First-principles data

* Na4ScPu3Se8 in R-3m, #166: r2SCAN+rVV10 shifted to the HSE06 gap refractive index n (λ → ∞) 2.45, high-frequency relative permittivity 5.99, n at 589 nm 2.95, long-wavelength Δn 0.290, birefringence value (Δn) at λ = 589 nm 0.769, direct optical absorption onset E_onset at 1 μm⁻¹ 2.01 eV
* Y2Be2FeSi2O10 in P21/c: r2SCAN+U shifted to the HSE06 gap refractive index n (λ → ∞) 1.81, high-frequency relative permittivity 3.29, n at 589 nm 1.83, long-wavelength Δn 0.037, birefringence value (Δn) at λ = 589 nm 0.040, Abbe number Vd 55
* Tl4Ca3F10 in I4/mmm: r2SCAN shifted to the HSE06 gap refractive index n (λ → ∞) 1.72, high-frequency relative permittivity 2.98, n at 589 nm 1.76, long-wavelength Δn 0.005, birefringence value (Δn) at λ = 589 nm 0.004, Abbe number Vd 32
* KGaAs2O7 in P-1, #2: r2SCAN shifted to the HSE06 gap refractive index n (λ → ∞) 1.70, high-frequency relative permittivity 2.89, n at 589 nm 1.72, long-wavelength Δn 0.030, birefringence value (Δn) at λ = 589 nm 0.031, Abbe number Vd 50
* HfTiON2 in I4mm: r2SCAN shifted to the HSE06 gap refractive index n (λ → ∞) 2.40, high-frequency relative permittivity 5.76, n at 589 nm 2.62, long-wavelength Δn 0.381, birefringence value (Δn) at λ = 589 nm 0.594, direct optical absorption onset E_onset at 1 μm⁻¹ 2.54 eV
* K2LuIO6 in Fm-3m, #225: r2SCAN shifted to the HSE06 gap refractive index n (λ → ∞) 1.84, high-frequency relative permittivity 3.39, n at 589 nm 1.87, Abbe number Vd 43, direct optical absorption onset E_onset at 1 μm⁻¹ 4.92 eV, computed energy difference ΔE (absorption onset minus band gap) 0.91 eV
* cubic Mg3B7O13Br boracite: r2SCAN shifted to the HSE06 gap refractive index n (λ → ∞) 1.68, high-frequency relative permittivity 2.84, n at 589 nm 1.70, Abbe number Vd 80, direct optical absorption onset E_onset at 1 μm⁻¹ 8.04 eV, computed energy difference ΔE (absorption onset minus band gap) 0.13 eV
* Cs2(UO2)2(SO4)3 in P-421m: r2SCAN shifted to the HSE06 gap refractive index n (λ → ∞) 1.69, high-frequency relative permittivity 2.84, n at 589 nm 1.71, long-wavelength Δn 0.034, birefringence value (Δn) at λ = 589 nm 0.030, Abbe number Vd 34 [experiment: refractive index 1.615 (at 589 nm, least principal value)]
* BaSrF4 in P4/mmm, #123: r2SCAN shifted to the HSE06 gap refractive index n (λ → ∞) 1.48, high-frequency relative permittivity 2.20, n at 589 nm 1.49, long-wavelength Δn 0.002, birefringence value (Δn) at λ = 589 nm 0.002, Abbe number Vd 97
* TbYCr2O8 in F222, #22: r2SCAN+U shifted to the HSE06 gap refractive index n (λ → ∞) 2.15, high-frequency relative permittivity 4.62, n at 589 nm 2.50, long-wavelength Δn 0.172, birefringence value (Δn) at λ = 589 nm 0.142, direct optical absorption onset E_onset at 1 μm⁻¹ 2.30 eV
* C8H7N3O3S in P-1: r2SCAN+rVV10 shifted to the HSE06 gap refractive index n (λ → ∞) 1.86, high-frequency relative permittivity 3.45, n at 589 nm 1.94, long-wavelength Δn 0.519, birefringence value (Δn) at λ = 589 nm 0.622, Abbe number Vd 12
* BNH2Br2 in Cmc2_1, #36: r2SCAN+rVV10 shifted to the HSE06 gap refractive index n (λ → ∞) 1.75, high-frequency relative permittivity 3.06, n at 589 nm 1.77, long-wavelength Δn 0.132, birefringence value (Δn) at λ = 589 nm 0.141, Abbe number Vd 45
* C6H8KNO4 in C2/c, #15: r2SCAN+rVV10 shifted to the HSE06 gap refractive index n (λ → ∞) 1.69, high-frequency relative permittivity 2.86, n at 589 nm 1.74, long-wavelength Δn 0.067, birefringence value (Δn) at λ = 589 nm 0.079, Abbe number Vd 18
* C16H12BrNO in P-1: r2SCAN+rVV10 shifted to the HSE06 gap refractive index n (λ → ∞) 1.87, high-frequency relative permittivity 3.49, n at 589 nm 1.94, long-wavelength Δn 0.274, birefringence value (Δn) at λ = 589 nm 0.318, Abbe number Vd 16
* Cs3V4O8(TeO3)2Cl in Pnnm: r2SCAN+U shifted to the HSE06 gap refractive index n (λ → ∞) 1.88, high-frequency relative permittivity 3.52, n at 589 nm 1.93, long-wavelength Δn 0.071, birefringence value (Δn) at λ = 589 nm 0.087, Abbe number Vd 21
* Ge4TeSe3 in R3m: r2SCAN+rVV10 shifted to the HSE06 gap refractive index n (λ → ∞) 5.25, high-frequency relative permittivity 27.6, n at 589 nm 5.44, long-wavelength Δn 0.227, birefringence value (Δn) at λ = 589 nm 0.403, direct optical absorption onset E_onset at 1 μm⁻¹ 0.48 eV
* C8H24MnN2Se10Sn4 in I-4, #82: r2SCAN+rVV10 shifted to the HSE06 gap refractive index n (λ → ∞) 2.17, high-frequency relative permittivity 4.69, n at 589 nm 2.37, long-wavelength Δn 0.024, birefringence value (Δn) at λ = 589 nm 0.041, direct optical absorption onset E_onset at 1 μm⁻¹ 2.24 eV
* RbReO2F4 in P-42_1m, #113: r2SCAN+rVV10 shifted to the HSE06 gap refractive index n (λ → ∞) 1.60, high-frequency relative permittivity 2.56, n at 589 nm 1.63, long-wavelength Δn 0.013, birefringence value (Δn) at λ = 589 nm 0.015, Abbe number Vd 33
* BaPtS6 in P-1, #2: r2SCAN+rVV10 shifted to the HSE06 gap refractive index n (λ → ∞) 2.34, high-frequency relative permittivity 5.45, n at 589 nm 2.57, long-wavelength Δn 0.433, birefringence value (Δn) at λ = 589 nm 0.606, direct optical absorption onset E_onset at 1 μm⁻¹ 2.42 eV
* CuPtF6 in Cc, #9: r2SCAN shifted to the HSE06 gap refractive index n (λ → ∞) 1.81, high-frequency relative permittivity 3.27, n at 589 nm 1.86, long-wavelength Δn 0.057, birefringence value (Δn) at λ = 589 nm 0.067, Abbe number Vd 21
* Ba3SrPtBi2 in Immm, #71: r2SCAN shifted to the HSE06 gap with spin–orbit coupling refractive index n (λ → ∞) 3.76, high-frequency relative permittivity 14.2, n at 589 nm 3.14, long-wavelength Δn 0.438, birefringence value (Δn) at λ = 589 nm 0.559, direct optical absorption onset E_onset at 1 μm⁻¹ 0.75 eV
* cubic Ca3AsN: r2SCAN shifted to the HSE06 gap refractive index n (λ → ∞) 2.70, high-frequency relative permittivity 7.30, n at 589 nm 3.05, direct optical absorption onset E_onset at 1 μm⁻¹ 1.53 eV, computed energy difference ΔE (absorption onset minus band gap) 0.04 eV, direct optical absorption onset E_onset at 10 μm⁻¹ 2.55 eV
* Ru(Se2O5)(SeO4) in Cc, #9: r2SCAN shifted to the HSE06 gap refractive index n (λ → ∞) 2.03, high-frequency relative permittivity 4.13, n at 589 nm 2.16, long-wavelength Δn 0.132, birefringence value (Δn) at λ = 589 nm 0.179, direct optical absorption onset E_onset at 1 μm⁻¹ 2.21 eV
* C12H22N4 in P-1, #2: r2SCAN+rVV10 shifted to the HSE06 gap refractive index n (λ → ∞) 1.70, high-frequency relative permittivity 2.90, n at 589 nm 1.74, long-wavelength Δn 0.251, birefringence value (Δn) at λ = 589 nm 0.302, Abbe number Vd 26